Simulation summary

* 1T-CrTe$_2$ (space group No. 164): DFT-r2SCAN energy of formation -0.4 eV per atom
* Rh$_2$KGeP (space group No. 62): PBEsol, Reuss's bound at 300 K Reuss bulk modulus at 300 K by PBEsol 32 GPa
* MnCsO$_2$ (space group No. 122): DFT-r2SCAN net moment 1.0 μB per atom
* Pd2IBr3 (space group C2): HSE06+D3 energy of formation -0.4 eV per atom
* CrPdKF$_6$ (space group No. 47): r²SCAN+U density 3.81 g/cm³, energy above competing phases 51 meV/atom
* CuNi$_4$Eu (space group No. 187): DFT-r2SCAN energy of formation -0.1 eV per atom
* PtO$_2$ (space group No. 166), compare: structure: DFT-PBE volume in PBE 14.67 Å³ per atom, formation energy in PBE -0.478 eV per atom [experimental value: PtO2 (phase not stated): formation enthalpy = -134 kJ/mol (298 K)]
* V$_4$NaO$_8$ (space group No. 8): r²SCAN+U volume 11 Å³ per atom
* Fe$_2$Nd$_2$BaO$_7$ (space group No. 136): r²SCAN+U (remark: 4f moments left out) largest atomic moment 3.89 μB, magnetisation 0.00 T, lead of parallel spins over the best other order -259 meV per magnetic atom
* YTlCs$_2$I$_6$ (space group No. 225): an optimally tuned hybrid with spin-orbit coupling computed band gap 4.7 eV
* MnTlBr$_3$ (space group No. 62): r²SCAN+U net moment 0.0 μB per atom
* CsAgZrTe3 (space group Cmcm): r²SCAN+rVV10 volume 33 Å³ per atom